Simulation summary

Calculations on a neutral Fe-on-Si antisite (next to 1 Fe and 2 Si) in Fe2Hf3Si4 (space group C2/m) (36-atom cell) with DFT-PBEsol yield a density of states within about 0.4 eV of the Fermi level of 0.588 states/eV per atom, a spin polarisation near the Fermi level of 0.44 %, a net spin moment of the cell of 1.605 μB and a largest spin moment on one atom of 1.046 μB.

Calculations on Ga6IrBa (space group #123) with BEEF-vdW yield a density of states within about 0.4 eV of the Fermi level of 0.398 states/eV per atom.